DFT results

r2SCAN predicts that YCu2Al (space group Fm-3m, #225) has a share of sunlight that a flat surface absorbs of 45 %, a plasmonic quality −ε1/ε2 at 555 nm of 0.00, a reflectance at 555 nm of 44 %, a transmittance of daylight through a film 10 nm thick of 31 %, a contrast of the reflectance between polarisations at 555 nm of 0 points and a ratio of the second-greatest to the greatest of the three principal plasma energies of 1.